DFT results

Ga$_8$RuZr$_2$ [P4/mmm] was studied in DFT-r2SCAN, where its plasma frequency ω$_p$ equals 5.27 eV, its rms electron group velocity at E$_F$ equals 6.93 ×10⁵ m/s, its ρλ equals 13.3 ×10⁻¹⁶ Ω m², its minimum plasma frequency equals 4.42 eV, its largest principal plasma frequency equals 5.65 eV and its electrical resistivity times electron mean free path (ρ·λ) for transport along the best axis equals 11.9 ×10⁻¹⁶ Ω m².

CrTi [P6$_3$/mmc] was studied in DFT-r2SCAN, where its plasma frequency ω$_p$ equals 0.91 eV, its rms electron group velocity at E$_F$ equals 1.19 ×10⁵ m/s, its ρλ equals 79.0 ×10⁻¹⁶ Ω m², its minimum plasma frequency equals 0.83 eV, its largest principal plasma frequency equals 0.94 eV and its electrical resistivity times electron mean free path (ρ·λ) for transport along the best axis equals 73.1 ×10⁻¹⁶ Ω m².